Computed values

## a-HfO<sub>2</sub>-coated a-InGaZnO<sub>4</sub>, Ga atom (bonded to 4 O at 1.80 to 1.90 Å; 2.4 Å from the defect's centre; 6.8 Å into the amorphous InGaZnO4 from the interface) at an O vacancy with added 2 H (charge +4; 5.5 Å into the amorphous InGaZnO4 from the interface) in a stack
r2SCAN ΔSCF on HSE06 geometries results
remark: atoms' shifts narrowly missed their lab check; one small model of the interface; includes a wider rearrangement of the stack; atoms move off their sites; the passivant doesn't stay bonded at the defect
Ga 2p BE shift (reference: mean peak position inside the amorphous InGaZnO<sub>4</sub>, defect absent): 0.84 eV

## amorphous Ga-Zn-O with Ga:Zn = 2:1, Ga atom (neighbours O at 1.82, 1.84, 1.84 and 1.90 Å; nearest metal Zn at 3.05 Å), defect-free quenched configuration #3
LAK ΔSCF on r2SCAN geometries results
remark: not checked against measurements; a learned potential made the glass
Ga 2p core-level binding energy shift relative to the Ga average in the defect-free film: 0.03 eV

## amorphous In-Ga-Zn-O (In:Ga:Zn = 1:4:1), Ga atom (with a share of the trapped electrons; neighbours O at 1.88, 1.95 and 1.95 Å; nearest metal In at 3.01 Å; 1.35 Å from the defect) at an O vacancy (charge 0; the missing O was bonded to 1 In and 2 Ga; nearest metals Ga at 1.3 Å, In at 1.9 Å, Ga at 2.0 Å, Zn at 3.3 Å and Ga at 3.4 Å)
r2SCAN ΔSCF results
remark: not checked against measurements; a learned potential made the glass
Ga 2p core-level binding energy shift relative to the Ga average in the defect-free film: -0.44 eV

## amorphous In-Ga-O with In:Ga = 1:1, metal with a share of the trapped electrons at interstitial H (charge -1; with two electrons trapped on metals)
LAK ΔSCF on r2SCAN geometries results
remark: not checked against measurements; a learned potential made the glass; without the cell's charged background, about 0.2 eV higher per unit of positive charge; some sites may ionize in a larger cell; most sites include a lasting rearrangement of the glass; most sites are probably less stable than at charge +1
mean Ga 2p core-level binding-energy shift over 11 Ga sites (relative to the Ga mean in the defect-free film): -0.65 eV
lowest shift in Ga 2p core-electron binding energy (ΔCEBE) among 11 gallium sites, measured from the gallium mean in the defect-free film: -1.29 eV
Ga 2p core-level binding energy shift relative to the Ga average in the defect-free film (maximum over 11 sites where the atom is Ga): -0.23 eV

## amorphous In-Ga-Zn oxide (In:Ga:Zn = 2:3:1), Ga atom (neighbours O at 1.83, 1.87, 1.93, 2.03 and 2.09 Å; nearest metal Ga at 3.01 Å; 2.85 Å from the defect) at interstitial H (charge +1; as a hydroxyl; nearest metals Ga at 2.6 Å, Ga at 2.6 Å, In at 2.7 Å, Zn at 2.8 Å and Ga at 2.8 Å)
r2SCAN ΔSCF results
remark: not checked against measurements; a learned potential made the glass; includes a lasting rearrangement of the glass; without the cell's charged background, about 0.2 eV higher per unit of positive charge
Ga 2p core-level binding energy shift relative to the Ga average in the defect-free film: -0.02 eV

## gallium arsenide (GaAs), pair made of a sulfur-on-arsenic substitution and the gallium vacancy, charge -2, atom: Ga with 1 S at 2.37 Å and 3 As at 2.45 to 2.46 Å, 2.4 Å from the defect
HSE06 ΔSCF on r2SCAN geometries results
remark: such values missed their lab check, which had only other elements; one k-point can split like atoms by about 0.3 eV
binding-energy shift of the Ga 2p photoemission peak from its position in the defect-free material: -0.10 eV

## Ga<sub>2</sub>O<sub>3</sub> in the amorphous phase, Ga atom (neighbours O at 1.82, 1.88, 1.88, 1.99 and 2.18 Å; nearest metal Ga at 2.79 Å), defect-free quenched configuration #7
r2SCAN ΔSCF results
remark: not checked against measurements; a learned potential made the glass
Ga 2p core-level binding energy shift relative to the Ga average in the defect-free film: -0.25 eV

## amorphous In-Ga-Zn-O (In:Ga:Zn = 3:2:1), Ga atom (neighbours O at 1.82, 1.83, 1.84 and 1.93 Å; nearest metal In at 3.10 Å; 2.08 Å from the defect) at an O vacancy (charge +2; the missing O was bonded to 1 In, 1 Ga and 1 Zn; nearest metals Ga at 2.1 Å, Zn at 2.1 Å, In at 2.2 Å, Ga at 3.1 Å and Ga at 3.3 Å)
HSE06 ΔSCF on r2SCAN geometries results
remark: not checked against measurements; a learned potential made the glass; without the cell's charged background, about 0.2 eV higher per unit of positive charge
Ga 2p core-level binding energy shift relative to the Ga average in the defect-free film: 0.59 eV

## coherently strained Al<sub>0.25</sub>Ga<sub>0.75</sub>N on GaN(0001), Ga atom (bonded to 3 N at 1.86 to 1.87 Å; 2.4 Å from the defect's centre; 0.8 Å into the GaN from the interface at the Ga face (0001) of GaN) at an N vacancy (charge +3; 1.6 Å into the GaN from the interface at the Ga face (0001) of GaN) in a stack
HSE06 ΔSCF results
remark: atoms' shifts narrowly missed their lab check; one small model of the interface; the alloy is an ordered stand-in
defect-induced shift in the Ga 2p binding energy of the same atom: 1.96 eV

## GaN(1-100)–SiO<sub>2</sub> interface structure, Ga atom (bonded to 3 N at 1.93 to 1.96 Å; 1.9 Å from the defect's centre; 4.4 Å into the GaN from the interface) (the higher in binding energy of 2 such) at an N vacancy (charge +1; 3.4 Å into the GaN from the interface) in a stack
r2SCAN ΔSCF on HSE06 geometries results
remark: atoms' shifts narrowly missed their lab check; one small model of the interface
shift in the gallium 2p core-electron binding energy from its mean inside the pristine GaN: 0.51 eV

## Al<sub>0.25</sub>Ga<sub>0.75</sub>N/Si<sub>3</sub>N<sub>4</sub> heterostructure formed on the polar surfaces of Al<sub>0.25</sub>Ga<sub>0.75</sub>N, Ga atom (bonded to 1 H at 1.92 Å and 4 N at 1.96 to 2.02 Å; bonded to the added H; 5.8 Å into the Al0.25Ga0.75N from the interface at the metal face (0001) of Al0.25Ga0.75N) at interstitial H (charge -1; 5.1 Å into the Al0.25Ga0.75N from the interface at the metal face (0001) of Al0.25Ga0.75N) in a stack
PBEsol ΔSCF on HSE06 geometries results
remark: atoms' shifts narrowly missed their lab check; one small model of the interface
shift in the gallium 2p core-electron binding energy from its mean inside the pristine Al<sub>0.25</sub>Ga<sub>0.75</sub>N: -0.64 eV
initial-state contribution to the Ga 2p core-level shift relative to the mean line position inside defect-free Al<sub>0.25</sub>Ga<sub>0.75</sub>N: -0.65 eV
ΔE<sub>B</sub>(Ga 2p), final-state component, referred to the average line inside the Al<sub>0.25</sub>Ga<sub>0.75</sub>N in the defect-free structure: 0.01 eV

## GaN/Si<sub>3</sub>N<sub>4</sub> heterostructure formed on the polar surfaces of GaN, Ga atom (bonded to 1 H at 1.81 Å and 4 N at 1.97 to 2.02 Å; bonded to the added H; 4.0 Å into the GaN from the interface at the N face (000-1) of GaN) at interstitial H (charge -1; 4.7 Å into the GaN from the interface at the N face (000-1) of GaN) in a stack
r2SCAN ΔSCF on HSE06 geometries results
remark: atoms' shifts narrowly missed their lab check; one small model of the interface
defect-induced shift in the Ga 2p binding energy of the same atom: -0.70 eV

## gallium phosphide (GaP), molybdenum-on-gallium substitution, charge -1, atom: Ga with 4 P at 2.36 to 2.37 Å, 3.8 Å from the defect
HSE06 ΔSCF on r2SCAN geometries results
remark: such values missed their lab check, which had only other elements; one k-point can split like atoms by about 0.3 eV
binding-energy shift of the Ga 2p photoemission peak from its position in the defect-free material: -0.46 eV

## amorphous Ga-Zn-O with Ga:Zn = 1:5, Ga atom (with a share of the trapped electrons; neighbours O at 1.88, 1.88 and 1.99 Å; nearest metal Zn at 2.50 Å; 2.54 Å from the defect) at interstitial H (charge -1; as a hydroxyl; nearest metals Zn at 2.3 Å, Zn at 2.4 Å, Zn at 2.5 Å, Ga at 2.5 Å and Zn at 2.7 Å)
r2SCAN ΔSCF results
remark: not checked against measurements; a learned potential made the glass; metals trap two of the electrons, and in HSE06 such forms are almost never as stable as charge +1; includes a lasting rearrangement of the glass; without the cell's charged background, about 0.2 eV higher per unit of positive charge
Ga 2p core-level binding energy shift relative to the Ga average in the defect-free film: -0.20 eV

## amorphous In-Ga-Zn-O (In:Ga:Zn = 1:3:2), Ga atom (neighbours O at 1.86, 1.89 and 1.94 Å; H at 1.57 Å; nearest metal Ga at 2.78 Å; 1.57 Å from the defect) at an O vacancy holding one H (charge +1; as H on metal; the missing O was bonded to 2 Ga and 1 Zn; nearest metals Ga at 1.8 Å, Zn at 2.0 Å, Ga at 2.8 Å, Zn at 3.3 Å and Ga at 3.5 Å)
LAK ΔSCF on r2SCAN geometries results
remark: not checked against measurements; a learned potential made the glass; includes a lasting rearrangement of the glass; without the cell's charged background, about 0.2 eV higher per unit of positive charge
Ga 2p core-level binding energy shift relative to the Ga average in the defect-free film: 0.27 eV

## amorphous In-Ga-Zn oxide (In:Ga:Zn = 4:1:1), random atom, defect-free
r2SCAN ΔSCF results
remark: not checked against measurements; a learned potential made the glass
mean Ga 2p binding energy of 14 sites minus that of all Ga atoms in the defect-free film: 0.01 eV
shift in Ga 2p core-electron binding energy (ΔCEBE) from the Ga average of the film without defects, minimum of 14 sites: -0.36 eV
Ga 2p BE shift vs. the defect-free film's Ga mean (highest of 14 sites): 0.34 eV
Ga 2p XPS BE shift variability between sites (1 SD, n = 14): 0.19 eV
ΔE<sub>B</sub>(Ga 2p) relative to the Ga average in the defect-free film (mean of the 8 sites coordinated to 4 O): 0.03 eV
ΔE<sub>B</sub>(Ga 2p) relative to the Ga average in the defect-free film (mean of the 5 sites coordinated to 5 O): -0.01 eV

## amorphous In-Ga-Zn-O (In:Ga:Zn = 2:1:1), Ga atom (with a share of the trapped electrons; neighbours O at 1.91, 1.96 and 2.05 Å; nearest metal Zn at 2.49 Å; 1.65 Å from the defect) at an O vacancy holding one H (charge -1; as H on metal; the missing O was bonded to 1 Ga and 2 Zn; nearest metals Zn at 1.6 Å, Ga at 1.6 Å, Zn at 2.6 Å, Zn at 2.7 Å and Zn at 3.4 Å)
r2SCAN ΔSCF results
remark: not checked against measurements; a learned potential made the glass; it may ionize in a larger cell; metals trap two of the electrons, and in HSE06 such forms are almost never as stable as charge +1; without the cell's charged background, about 0.2 eV higher per unit of positive charge
Ga 2p core-level binding energy shift relative to the Ga average in the defect-free film: -0.39 eV

## baddeleyite (zirconia), pair made of a gallium-on-zirconium substitution and a silicon-on-zirconium substitution, charge -1, atom: Ga with 6 O at 1.92 to 2.09 Å, part of the defect
r2SCAN ΔSCF results
remark: such values missed their lab check, which had only other elements
Ga 2p binding energy minus that of gallium substituting for zirconium in charge state -1: -0.08 eV
initial-state component of the Ga 2p XPS chemical shift, referenced to gallium substituting for zirconium in the -1 charge state: -0.12 eV
Ga 2p XPS shift due to final-state effects (referenced to gallium substituting for zirconium in the -1 charge state): 0.04 eV

## amorphous In-Ga-Zn-O (In:Ga:Zn = 1:1:2), Ga atom (with a share of the trapped electrons; neighbours O at 1.94, 1.98 and 2.00 Å; nearest metal Zn at 2.49 Å; 4.29 Å from the defect) at interstitial H (charge -1; as a hydroxyl; nearest metals Zn at 2.4 Å, Zn at 2.5 Å, Zn at 2.6 Å, Zn at 2.7 Å and In at 2.8 Å)
LAK ΔSCF on r2SCAN geometries results
remark: not checked against measurements; a learned potential made the glass; it may ionize in a larger cell; metals trap two of the electrons, and in HSE06 such forms are almost never as stable as charge +1; without the cell's charged background, about 0.2 eV higher per unit of positive charge
Ga 2p core-level binding energy shift relative to the Ga average in the defect-free film: -0.70 eV

## amorphous In-Ga oxide (In:Ga = 1:2), Ga atom (neighbours O at 1.84, 1.86, 1.86 and 1.89 Å; nearest metal Ga at 3.22 Å; 2.24 Å from the defect) at interstitial H (charge +1; as a hydroxyl; nearest metals Ga at 2.2 Å, Ga at 2.4 Å, Ga at 2.5 Å, In at 2.9 Å and Ga at 3.3 Å)
LAK ΔSCF on r2SCAN geometries results
remark: not checked against measurements; a learned potential made the glass; without the cell's charged background, about 0.2 eV higher per unit of positive charge
Ga 2p core-level binding energy shift relative to the Ga average in the defect-free film: 0.17 eV

## amorphous In-Ga-Zn-O (In:Ga:Zn = 1:3:6), Ga atom (with a share of the trapped electrons; neighbours O at 1.90, 1.92 and 1.96 Å; nearest metal Zn at 2.43 Å; 3.41 Å from the defect) at interstitial H (charge -1; as a hydroxyl; nearest metals Ga at 2.5 Å, Zn at 2.5 Å, In at 3.0 Å, In at 3.0 Å and Ga at 3.0 Å)
HSE06 ΔSCF on r2SCAN geometries results
remark: not checked against measurements; a learned potential made the glass; it may ionize in a larger cell; metals trap two of the electrons, and in HSE06 such forms are almost never as stable as charge +1; without the cell's charged background, about 0.2 eV higher per unit of positive charge
Ga 2p core-level binding energy shift relative to the Ga average in the defect-free film: -0.98 eV

## amorphous InGaZnO4 (cooled at 3 K/ps), Ga atom (with a share of the trapped electrons; neighbours O at 1.91, 1.93 and 1.97 Å; nearest metal Zn at 2.42 Å; 3.77 Å from the defect) at interstitial H (charge -1; as a hydroxyl; nearest metals Zn at 2.5 Å, In at 2.6 Å, In at 2.7 Å, In at 2.7 Å and In at 2.7 Å)
HSE06 ΔSCF on r2SCAN geometries results
remark: not checked against measurements; a learned potential made the glass; metals trap two of the electrons, and in HSE06 such forms are almost never as stable as charge +1; includes a lasting rearrangement of the glass; without the cell's charged background, about 0.2 eV higher per unit of positive charge
Ga 2p core-level binding energy shift relative to the Ga average in the defect-free film: -0.64 eV

## amorphous Ga-Zn oxide (Ga:Zn = 1:1), Ga atom (with a share of the trapped electrons; neighbours O at 1.89, 1.89 and 1.95 Å; nearest metal Ga at 2.64 Å; 1.67 Å from the defect) at an O vacancy (charge 0; the missing O was bonded to 3 Ga; nearest metals Ga at 1.6 Å, Ga at 1.7 Å, Ga at 2.4 Å, Zn at 3.0 Å and Zn at 3.4 Å)
r2SCAN ΔSCF results
remark: not checked against measurements; a learned potential made the glass
Ga 2p core-level binding energy shift relative to the Ga average in the defect-free film: -0.25 eV

## a-SiO<sub>2</sub>-coated a-InGaZnO<sub>4</sub>, Ga atom (bonded to 4 O at 1.80 to 1.92 Å; 4.8 Å from the defect's centre; 3.7 Å into the amorphous InGaZnO4 from the interface) at an O vacancy with added N (charge +5; 0.5 Å into the amorphous InGaZnO4 from the interface) in a stack
r2SCAN ΔSCF on HSE06 geometries results
remark: atoms' shifts narrowly missed their lab check; one small model of the interface; includes a wider rearrangement of the stack; an unsure alignment; atoms move off their sites; the passivant doesn't stay bonded at the defect
Ga 2p BE shift (reference: mean peak position inside the amorphous InGaZnO<sub>4</sub>, defect absent): 0.37 eV